Calculated properties

amorphous In-Ga-O with In:Ga = 2:1, O atom (neighbours In at 2.08 Å (which has 6 O), In at 2.11 Å (6 O), In at 2.26 Å (7 O)), non-defective cell, melt-quench realization 2, spectrum broadened by 1 eV, photon energies calibrated using the experimental ZnO peak | r²SCAN with a full core hole (remark: not checked against measurements; a learned potential made the glass) | O K-edge absorption cross section at the 1st of 4 peaks 1.24 Mb | cross section at the 2nd of 4 maxima in the O K-edge NEXAFS 0.59 Mb | O K-edge XAS peak height (absolute cross section, 3rd of 4 peaks) 0.67 Mb | maximum cross-section of the 4th of 4 peaks in the O K-edge absorption spectrum 0.48 Mb
rutile tin(IV) oxide [P4$_{2}$/mnm, No. 136], antimony–gallium defect pair (Sb$_{Sn}$–Ga$_{Sn}$), charge +1, spin 1/2, about Cs symmetry, nucleus: Sn with 6 O at 2.07 Å, 4.66 Å from the atom with the most spin | HSE06 (remark: the isotropic part lacks core polarization) | smallest-magnitude principal value of the ¹¹⁹Sn hyperfine tensor 14.0 MHz | A(¹¹⁹Sn) principal value (middle in magnitude) 14.0 MHz | tin-119 hyperfine tensor eigenvalue with the largest absolute value 15.2 MHz
silicon (111) surface, initially bare with a (2×2) adatom and rest-atom structure, with 7.8 × 10¹⁴ I atoms/cm² adsorbed, cell area 1.53 nm² | HSE06//r²SCAN+rVV10 (remark: a rebuilt layer, which a real surface needn't reach; r2SCAN+rVV10 missed its lab check on level shifts) | E$_{vac}$(modified) − E$_{vac}$(unmodified), each relative to the potential deep in the slab 0.36 eV
(111)-oriented polar orthorhombic HfO$_{2}$ (space group Pca2_1) between short-circuited (0001)-oriented ruthenium electrodes, 6 cation planes thick, hcp Ru strained to fit the film, abrupt single-domain model, polarization counted from cubic fluorite, with 1 O removed for each outermost cation at its top interface, polarized toward the top interface | LDA on r²SCAN+rVV10 geometries (remark: not checked against measurements) | electric field in the film perpendicular to the interfaces (positive in the polarisation direction) -2.1 MV/cm
intermediate species in the vapor-phase ligand exchange of BBr$_{3}$ with Al(CH$_{3}$)$_{2}$Cl producing BBr$_{2}$Cl and Al(CH$_{3}$)$_{2}$Br, in the singlet state, with the new bonds and those yet to be cleaved | ωB97X-D3(BJ) | relative entropy at 298 K and 1 bar (vs. separated reactants) -171.5 J/(mol K) | Hirshfeld charge of the first reactant fragment -0.13 e
SiH$_{3}$ on Si-terminated Mo$_{3}$Si(110) with 6.7 I atoms per nm² preadsorbed, A = 1.35 nm² | RPBE//rev-vdW-DF2 (remark: the same calculation in rev-vdW-DF2 missed its lab check on clean surfaces) | formation energy relative to SiH$_{4}$(g) and H$_{2}$(g) 0.99 eV | adsorption energy penalty vs. the clean surface (positive = weaker binding) 1.66 eV
reaction Zr(cyclo[CCHCHCHCH])(Cp)* → Zr(Cp)* + cyclo[CCHCHCHCH]* on Al-terminated D023-ZrAl3(110) | rev-vdW-DF2 | breaking Zr-C bond distance at the TS 3.39 Å | TS imaginary mode frequency with a frozen slab (absolute value) 131 cm-1 | total net Bader charge of the adsorbed species in the TS geometry -0.67 e | zero-point vibrational energy correction to the forward reaction barrier -0.02 eV
single Ir adatom on 1.5% biaxially tensile-strained Au(111) | PBEsol (remark: not checked against measurements; functionals disagree on its spin) | E$_{d}$ (hopping, easiest direction) 0.166 eV | E$_{a}$ (exchange mechanism, adatom with surface atom) 0.730 eV
gaseous TaI4, name: tantalum tetraiodide | G0W0@ωB97X-D3(BJ)//ωB97X-D3(BJ) (remark: not checked against measurements) | negative of the energy of occupied level 7 relative to vacuum, counted from the highest, degenerate levels grouped 12.6 eV | negative of the energy of occupied level 8 relative to vacuum, counted from the highest, degenerate levels grouped 21.0 eV | negative of the energy of occupied level 9 relative to vacuum, counted from the highest, degenerate levels grouped 21.4 eV
N2 adsorbed on Ir(111) precovered with 2.9 CH2CHCH2 per nm², 1.03 nm² cell | optB88-vdW//rev-vdW-DF2 (remark: the same calculation in rev-vdW-DF2 missed its lab check on clean surfaces) | adsorption energy E$_{ads}$ (negative = bound) -0.49 eV | adsorption energy penalty vs. the clean surface (positive = weaker binding) 0.11 eV
BiSbTe$_{3}$ [P2/m, No. 10], niobium incorporated on the bismuth sublattice, ordered alloy | r²SCAN+rVV10 with HSE06 band edges (remark: an unsure finite-size correction; spin-orbit coupling matters here, and is left out; less sure for a partly filled d or f shell; a charge may not be stable; this method missed its lab check) | (+1/+2) defect level above the top of the valence band 0.20 eV | (+1/+2) defect level below the bottom of the conduction band 0.40 eV | (0/+1) defect level above the top of the valence band 0.33 eV | (0/+1) defect level below the bottom of the conduction band 0.28 eV | (−1/0) defect level above the top of the valence band 0.51 eV | (−1/0) defect level below the bottom of the conduction band 0.10 eV
gaseous Cr(CO)4(PH3), name: tetracarbonyl(phosphine)chromium | ωB97M-V//ωB97X-D3(BJ) (remark: not checked against measurements) | electron affinity (vertical) 1.26 eV | adiabatic electron affinity EA_ad 1.49 eV | anion VDE 1.86 eV
adsorbate-free Ta (110) facet, O atom (in CO; bonded to C, and to 2 Ta of the surface) of the adsorbed product of the step W(CO)5* → W(CO)4* + CO* (earlier: W(CO)6 dissociates at its bond to CO), adsorbed at an areal density of 0.81/nm² | RPBE ΔSCF on r²SCAN+rVV10 geometries (remark: its lab check passed, but had no case like this; the product may have lower forms) | O 1s binding energy (referenced to the Fermi level, calibrated to one measured line) 531.55 eV
gas-phase ion-pair formation e⁻ + SiEt(NMe2)2 → SiEt(NMe2)⁻ + NMe2⁺ (rearranged) + e⁻ | PBE0-D3(BJ)//ωB97X-D3(BJ) (remark: not checked against measurements) | thermochemical onset at 0 K 8.16 eV
Si–O bond cleavage in Si(OSiH$_{3}$)(OH)$_{2}$-OH (SiO$_{2}$ cluster model) by HF with H$_{3}$PO$_{4}$ in aqueous solution, 3 more waters included explicitly, 1 mol dm⁻³ etchant with its components already associated, proceeds associatively | ωB97M-V/C-PCM//B3LYP-D4 (remark: this method missed its lab check) | Gibbs free energy barrier at 25 °C (largest rise from the reactants or any preceding minimum) 64.7 kJ mol⁻¹ | log10 of the reaction rate per bond in 1/s from the Eyring equation at 25 °C with the preassociated etchant complex at 1 M 1.5
aluminium nitride, silicon–germanium defect pair (Si$_{Al}$–Ge$_{Al}$), charge -2, Cs symmetry, local vibrational mode: the only one, mainly a stretch of N-Si | HSE06 at r²SCAN's lattice | ω$_{harm}$ (72-site cell, 1 k-point) 1037 cm-1
gas-phase H$_{2}$S activation by MoCl$_{4}$ through oxidative addition to yield MoH(SH)Cl$_{4}$ | ωB97X-D3(BJ) (remark: a species has a lower, rearranged form; the bond is only partly broken in the product) | distance in the product between the formerly bonded S and H atoms 1.83 Å | Mayer bond order (MBO) of the cleaved S–H bond in the product 0.24 | new Mo–S bond length in the product 2.34 Å | MBO of the newly formed Mo–S bond in the product 1.17 | new Mo–H bond length in the product 1.64 Å | MBO of the newly formed Mo–H bond in the product 0.68
Al(CH$_{3}$)$_{2}$Cl(ads) on (Al,Sc)-terminated Al$_{3}$Sc(111) with Cl preadsorbed at 8.6 nm⁻², A = 1.16 nm² | RPBE//rev-vdW-DF2 (remark: the same calculation in rev-vdW-DF2 missed its lab check on clean surfaces; an adsorbed state may be short-lived) | adsorption energy E$_{ads}$ (negative = bound) 0.19 eV
α-cristobalite SiO2(101) with 4.9 single silanols per nm², etch step (*O)SiF(CH3)2 + HCl(g) → *OH + SiClF(CH3)2(g) (HCl breaking the last Si-O back bond), 1.63 nm² cell | r²SCAN+rVV10 (remark: so low a frequency is only rough) | lower bound for the imaginary wavenumber at the transition state 44 cm-1
hexagonal La2O3 [P-3m1], Cu on La's site, net spin 1 μB at charge -1 and 0 μB at charge -2 | HSE06 + one-dimensional multiphonon theory (remark: it has rearranged away from the named sites; one vibration describes it poorly; the host also self-traps holes; other routes probably dominate; depends on where the coupling is taken; such values missed their lab check badly, and real capture can be far faster) | hole-capture cross section of the -2 charge state at 300 K, direct multiphonon process 1.3e-15 cm² | hole-capture cross section of the -2 charge state at 150 K, direct multiphonon process 7.5e-16 cm² | hole-capture cross section of the -2 charge state at 450 K, direct multiphonon process 3.1e-15 cm² | nonradiative hole capture coefficient at 300 K, direct multiphonon emission, for a centre initially in charge state -2 1e-08 cm³/s | activation energy of the hole capture cross section near 300 K for charge state -2 0.04 eV
amorphous 4:1:1 indium-gallium-zinc oxide, O atom (bonded to 3 In and 1 Ga; 2.79 Å from the defect) at an O vacancy holding one H (charge -1; as H on metal; the missing O was bonded to 1 In and 2 Ga; nearest metals Ga at 1.6 Å, In at 1.7 Å, Ga at 2.1 Å, In at 3.5 Å and In at 3.6 Å) | r²SCAN (remark: such values missed their lab check; a learned potential made the glass; it may ionize in a larger cell; metals trap two of the electrons, and in HSE06 such forms are almost never as stable as charge +1) | ¹⁷O quadrupole coupling constant (C_Q) -1.24 MHz | asymmetry η$_{Q}$ of the quadrupole coupling tensor 0.68
the reaction Ru(EtCp)(dmpd)* + O* → Ru(EtCp)* + CH3C(CH2)CHC(CH3)CH2O* on Ru(10-11), dmpd: 2,4-dimethylpentadienyl | optB88-vdW//rev-vdW-DF2 (remark: the same calculation in rev-vdW-DF2 missed its lab check; only an estimate, as no saddle converged) | activation barrier from reactants adsorbed at infinite separation 0.48 eV
surface step WBr5* + H* → WBr4* + HBr* on the Si-terminated (112) surface of tetragonal WSi2 with 7.2 pre-adsorbed H per nm², surface cell area 1.24 nm² | r²SCAN+rVV10//rev-vdW-DF2 (remark: the same calculation in rev-vdW-DF2 missed its lab check on clean surfaces' barriers; the barrier may be too high, as the path starts above the reactants' lowest state; the layer rearranges into a higher form than its reference, and a lower one may exist) | ΔE$_{a}$,app (covered − clean), with gas-phase reference states 2.08 eV
melt-quenched amorphous InGaZnO$_{4}$ (quench rate 270 K/ps), O atom (bonded to 1 In, 1 Ga and 2 Zn; 2.75 Å from the defect) at interstitial H (charge +1; as a hydroxyl; nearest metals Zn at 2.3 Å, Zn at 2.5 Å, Ga at 2.7 Å, Ga at 3.0 Å and In at 3.0 Å) | r²SCAN (remark: not checked against measurements; a learned potential made the glass; without the cell's charged background, about 0.2 eV higher per unit of positive charge; with the core hole its sign may differ) | initial-state O 1s core-level shift (CLS) from the mean O binding energy in the defect-free film 0.89 eV | O 1s BE shift (initial state only, same atom, defective minus pristine) 0.52 eV
4H-carborundum, vacancy–scandium defect pair (V$_{Si}$–Sc$_{Si}$), kk configuration on Si sites, total magnetic moment 1 μ_B for q = 0 and 2 μ_B for q = -1 | HSE06 (remark: the same atoms are lower as another defect; the spin is unsure; may be a broken-symmetry spin state) | total mass-weighted distortion ΔQ (0/-1) 0.93 amu^½ Å | largest shift in atomic position between the relaxed 0 and -1 charge states 0.15 Å
O$_{3}$ on the bare ZrN(100) surface, adsorbed without dissociation, 0.73/nm² | r²SCAN+rVV10 (remark: the program warned about an electronic state; at best metastable, as a reacted form is lower in r2SCAN+rVV10) | Bader charge on the adsorbate (net, positive for electron loss) -1.47 e | change in work function on adsorption (ΔΦ) 0.57 eV
polar orthorhombic (Pca21) Hf0.25Zr0.75O2 with Si on 3.12% of the cation sites, stress-free, one quasi-random Zr24Hf7SiO64 cell | PBEsol (remark: not checked against measurements) | ε$_{∞}$ (mean) 5.38
zinc blende BeO doped with 41.7% Mg on the cation sites, stress-free, Be$_{28}$Mg$_{20}$O$_{48}$ SQS supercell, one configuration | LDA (remark: not checked against measurements) | ΔE relative to wurtzite 30.4 meV per formula unit
amorphous In-Zn-O with In:Zn = 5:1, In atom (bonded to 5 O and 1 H; to 6 O without the defect; 2.13 Å from the defect) at an O vacancy holding one H (charge +1; as H on metal; the missing O was bonded to 2 In and 2 Zn; nearest metals Zn at 1.9 Å, In at 2.2 Å, In at 2.3 Å, Zn at 2.7 Å and In at 3.8 Å) | HSE06 on r²SCAN geometries (remark: such values missed their lab check, which had only other elements; a learned potential made the glass; the sign means little, as η is near 1) | ¹¹⁵In nuclear quadrupole coupling constant (C_Q) 234 MHz
adsorbed Al(Me-amd)(CH$_{3}$) on the aluminum-terminated (100) face of NiAl, Me-amd: N,N'-dimethylacetamidinate | optB88-vdW//rev-vdW-DF2 (remark: the same calculation in rev-vdW-DF2 missed its lab check) | formation energy w.r.t. Al(s) + CH$_{4}$(g) + NH$_{3}$(g) + H$_{2}$(g) 0.85 eV
reaction Co(tmeda)Cl2* → CoCl2* + tmeda* on Si-terminated CoSi2(111) precovered with 5.4 CH3 per nm², 1.49 nm² cell, tmeda: tetramethylethylenediamine | r²SCAN+rVV10//rev-vdW-DF2 (remark: the same calculation in rev-vdW-DF2 missed its lab check on clean surfaces' barriers; the surface itself rearranges; DFT didn't follow the whole path) | E$_{a}$ from the adsorbed reactant 0.80 eV | ΔE$_{a}$,app (covered − clean), with gas-phase reference states 0.47 eV
Pd2Si [P-62m], Ca migration by the vacancy mechanism, on Pd's site, paired with a vacancy of Pd, rich limits set by the pure elements or spontaneous vacancies, ignoring other compounds | r²SCAN (remark: this method missed its lab check; diffusion in real samples may be far faster) | diffusion activation energy at the equilibrium vacancy concentration under Pd-rich conditions 2.35 eV | diffusion activation energy at the equilibrium vacancy concentration under Si-rich conditions 1.31 eV